DFT results

At the LDA+U level, manganese orthotellurate (Mn$_{3}$TeO$_{6}$) in R$\bar{3}$ (biaxially strained by -0.75% in the (11$\bar{2}$0) plane) (remark: not the ground state) shows a net magnetic moment of 1.50 μB per atom.

According to DFT-r2SCAN, Na4 Ni2 O5 Rb2 in P4$_{2}$/mnm has a net magnetic moment of 0.00 μB per atom.

At the revTPSS level, Fe3 Mn1 Ni4 in I4/mmm shows a net magnetic moment of 1.75 μB per atom.

According to DFT-PBE, Co3 Ga2 Mn3 in R$\bar{3}$m (remark: doubtful) has a net magnetic moment of 0.31 μB per atom.

At the PBE+U level, EuNi3Al9 in R32 shows a net magnetic moment of 0.55 μB per atom.

According to WC, MnFeAlAs in P21 (+1% uniaxial strain along [100]) has a net magnetic moment of 0.79 μB per atom.

According to r2SCAN+rVV10, Co1 Fe1 Mn1 Ni1 in Pmm2 has a net magnetic moment of 2.08 μB per atom. Experimentally, Co1 Fe1 Mn1 Ni1 (fcc, Fm-3m) has a saturation moment per atom of 0.19 μB (as-cast, not at 0 K).

According to RPBE+U, an atomically thin sheet of Cl2 Ni1 O8 (biaxial in-plane strain ε = +0.5%) has a net magnetic moment of 0.18 μB per atom.

According to DFT-PBEsol, P8 Sn3 V3 in P$\bar{6}$ (at 1 GPa) has a net magnetic moment of 0.09 μB per atom.

At the DFT-PBEsol level, Zr2Ni2ZnGe in Amm2 (-1% uniaxial strain along [010]) shows a net magnetic moment of 0.00 μB per atom.

At the DFT-r2SCAN level, Ca1 Li2 O7 V2 in Cmcm shows a net magnetic moment of 0.00 μB per atom.

At the LDA+U level, Hf1 O4 V1 in P$\bar{4}$m2 shows a net magnetic moment of 0.17 μB per atom.